Calculated properties

HSE06+D3(BJ) run on PtVSe3Te in Cm, ε_biax = +2% in the (100) plane finished: net spin moment = 0.17 μ_B/atom
r2SCAN run on Ir3FeHf2 in Cmmm finished: net spin moment = 0.49 μ_B/atom
HSE06 run on Sr2IrInO6 in C2/m, +0.75% biaxial strain in the (001) plane finished: net spin moment = 0.20 μ_B/atom
SOGGA11 run on Sn2Cu3NiCo2 in Pm, uniaxial ε_[001] = +1%, ε⊥ = 0 finished: net spin moment = 0.20 μ_B/atom